Simulation summary

According to PET-MAD-S 1.6 (machine-learned potential), Ba2Tl2O5 (Ima2) (-1.2% biaxial strain in the (001) plane) (remark: without LO-TO splitting) has a maximum zone-center phonon frequency (no LO-TO splitting) of 622 cm^-1.
According to GGA-PBEsol, Li2BaCaSb2 (P-3m1) (remark: without LO-TO splitting) has a maximum zone-center phonon frequency (no LO-TO splitting) of 367 cm^-1.